Q: What does r2SCAN with HSE06 band edges give for interstitial barium in GaBaF₅ (P2₁2₁2₁) (at the chemical potential limit most favorable to the defect) (remark: further charges may be stable)?
A: The E_f(q = +1, EF = E_VBM) is 1.28 eV.

Q: What does DD-RSH-CAM give for Ti on Sr's site in Ruddlesden–Popper Sr3Ti2O7 (I4/mmm) (site 4e at 0 0 0.18) (remark: further charges may be stable)?
A: The (+2/+1) double donor level below the conduction band is 0.89 eV.

Task: estimate the DFT (r2SCAN) result for amorphous Al0.7Zn0.3O1.35 on GaN (remark: a learned potential made the glass).
Answer: insulator mass density ρ 3.555 g/cm^3 and insulator's high-frequency relative permittivity ε∞ 2.878

Q: What does r2SCAN+rVV10 give for the 197Au Mössbauer spectrum of AuSbTe (C2/c)?
A: The Au Mössbauer ΔEQ is 2.79 mm/s, the Au-site Vzz is 25.1 ×10²¹ V/m² and the EFG asymmetry (Au) is 0.54.

Q: What does HSE06+D3 give for alpha-Dy (remark: 4f moments left out)?
A: The spin contribution to the Dy magnetic moment is 0.37 μ_B.
In experiments on it, the ordered moment is 9.5 μB (for Dy, same in ferromagnetic and helical states, neutron diffraction).

Task: estimate the HSE06 + spin-orbit coupling result for holes in YAsTe (Pnma).
Answer: S at carrier concentration 1e+18 cm⁻³ and T = 300 K -6 μV K⁻¹ and S at carrier concentration 1e+20 cm⁻³ and T = 300 K -4 μV K⁻¹

Task: estimate the DFT (r2SCAN) result for Zr3NiAu2Zn3 (P-62m).
Answer: Au-site Vzz 24.2 ×10²¹ V/m², EFG asymmetry (Au) 0.00, magnitude of the Au quadrupole coupling constant 320 MHz and highest ν_NQR(Au) 160 MHz

Q: What does r2SCAN+rVV10 give for the 197Au Mössbauer spectrum of AuNaKP (P2₁/m)?
A: The Au Mössbauer ΔEQ is -5.96 mm/s, the Au-site Vzz is -54.8 ×10²¹ V/m² and the EFG asymmetry (Au) is 0.39.

Q: What does DFT (r2SCAN) give for the 189Os Mössbauer spectrum of double perovskite OsYBa₂O₆?
A: The quadrupolar coupling constant at the Os nucleus is -0.11 mm/s, the Os-site Vzz is -0.153 ×10²¹ V/m² and the EFG asymmetry (Os) is 0.00.

Q: What does r2SCAN + spin-orbit coupling give for InSrAs (Pnma) (remark: The undoped crystal's own electrons and holes change the coefficient by 10 μV/K or more up to 10²⁰ per cm³ at 300 K, up to 10²⁰ at 600 K and up to 10²⁰ at 900 K, and the second set's often at heavier doping and lower temperature too. Those values, of which some even have their sign reversed, hang on the overlap, and on giving electrons and holes the same relaxation time. r2SCAN can close a real gap. HSE06 gives these bands no gap)?
A: The intrinsic Seebeck coefficient at room temperature with DOS scattering is 8 μV K⁻¹.

Task: estimate the r2SCAN+rVV10 result for AuKTe (P6₃/mmc).
Answer: magnitude of the Au quadrupole coupling constant 510 MHz and highest ν_NQR(Au) 255 MHz

Task: estimate the DFT (r2SCAN) result for CdSeO₄ (Pmn2₁).
Answer: Cd RMS displacement per axis at 0 K 0.043 Å, Se RMS displacement per axis at 0 K 0.038 Å and O RMS displacement per axis at 0 K 0.065 Å

Q: What does DFT (r2SCAN) give for Ni₇Gd₂ (R-3m)?
A: The first (lowest) plasmon energy is 10.40 eV.

Task: estimate the DFT (r2SCAN) result for the 197Au Mössbauer spectrum of AuPd₈Te₂ (C2/m).
Answer: Au Mössbauer ΔEQ -0.44 mm/s, Au-site Vzz -4.11 ×10²¹ V/m² and EFG asymmetry (Au) 0.35

Task: estimate the HSE06 + spin-orbit coupling result for holes in PbO2 (C2/m).
Answer: maximum S²σ/τ at room temperature 20 ×10¹⁰ W/(m K² s), maximum S²σ/τ at 600 K 34 ×10¹⁰ W/(m K² s) and maximum S²σ/τ at 900 K 35 ×10¹⁰ W/(m K² s)

Task: estimate the HSE06 + spin-orbit coupling result for electrons in Sc₂O₅Se (P2₁/c).
Answer: maximum S²σ/τ at 900 K 14 ×10¹⁰ W/(m K² s)

Task: estimate the DFT (r2SCAN) result for InCo₃N (Pm-3m).
Answer: Co RMS displacement per axis at 0 K 0.040 Å, In RMS displacement per axis at 0 K 0.033 Å and N RMS displacement per axis at 0 K 0.050 Å

Task: estimate the DFT (r2SCAN) result for Na2PtF6 (P321).
Answer: Na RMS displacement per axis at 298 K 0.136 Å, Pt RMS displacement per axis at 298 K 0.116 Å and F RMS displacement per axis at 298 K 0.157 Å

Task: estimate the DFT (r2SCAN) result for Pt₂IrMg₃La₃ (P-62m).
Answer: Pt-site Vzz 22.1 ×10²¹ V/m² and EFG asymmetry (Pt) 0.00

Q: What does r2SCAN + spin-orbit coupling give for PdFe₃ (P4/mmm)?
A: The mL(Pd) with spins along the c direction is 0.040 μ_B and the orbital moment μL of Pd with magnetisation parallel to [1 −1 0] is 0.043 μ_B.

Task: estimate the DFT (r2SCAN) result for the 193Ir Mössbauer spectrum of IrCoNbMg (F-43m).
Answer: Ir Mössbauer ΔEQ -0.18 mm/s, Ir-site Vzz -1.16 ×10²¹ V/m² and EFG asymmetry (Ir) 0.00

Q: What does DFT (r2SCAN) give for an amorphous TiO₂/Ga₂AsSb gate stack (remark: a learned potential made the glass; this method failed its lab check)?
A: The insulator mass density ρ is 3.211 g/cm^3 and the insulator's high-frequency relative permittivity ε∞ is 4.547.

Task: estimate the hybrid DFT (HSE06) result for an oxygen vacancy in ZnAgPO₄ (P2₁/c) (crystallographic site 4e, x/a = 0.35, y/b = 0.67, z/c = 0.12) (remark: further charges may be stable).
Answer: (+2/0) transition level above the valence band 1.54 eV and (+2/0) transition level below the conduction band 2.05 eV

Task: estimate the DFT (r2SCAN) result for Mo₀.₅₉Ta₀.₂₉Ni₀.₁₂ metallic glass (remark: a learned potential made the glass; the density missed its lab check).
Answer: Young's modulus (Y) 130.763 GPa

Task: estimate the DFT (r2SCAN) result for ZnAu₂PdBa₈ (P2/m).
Answer: magnitude of the Au quadrupole coupling constant 26.0 MHz, highest ν_NQR(Au) 14.3 MHz and EFG asymmetry (Zn) 0.60

Q: What does r2SCAN + spin-orbit coupling give for Mg4NiPt5 (P4/mmm)?
A: The MAE per unit volume is -1.51 MJ/m³ and the E_MAE is -1.4 meV per magnetic atom.

Q: What does DFT (r2SCAN) give for La2Pt4AgSb3 (P-4m2)?
A: The La-site Vzz is -0.04 ×10²¹ V/m², the EFG asymmetry (La) is 0.79, the magnitude of the La quadrupole coupling constant is 0.204 MHz and the highest ν_NQR(La) is 0.041 MHz.

Task: estimate the r2SCAN+rVV10 result for AuK₂P (Cmcm).
Answer: Au-site Vzz -57.4 ×10²¹ V/m² and EFG asymmetry (Au) 0.14

Task: estimate the DFT (r2SCAN) result for Cu₂RhNi (C2/m).
Answer: Curie temperature (Tc) 118 K, mean-field transition temperature TMF 212 K and spin-wave bandwidth 442 meV

Task: estimate the hybrid DFT (HSE06) result for Mo₂Ba₃LiO₉ (P-3m1).
Answer: size of the largest magnetic moment inside any molybdenum atomic sphere 0.38 μ_B

Q: What does DFT (r2SCAN) give for a neutral oxygen vacancy in tetragonal scheelite VBiO₄ (O-rich)?
A: The E_form is 3.87 eV.

Q: What does G0W0 from PBE give for chalcopyrite CuAlS2 (I-42d) (on the r2SCAN structure)?
A: The theoretical band-gap energy is 3.23 eV.
When CuAlS2 (I-42d) is measured, the band gap is 3.49 eV (chalcopyrite).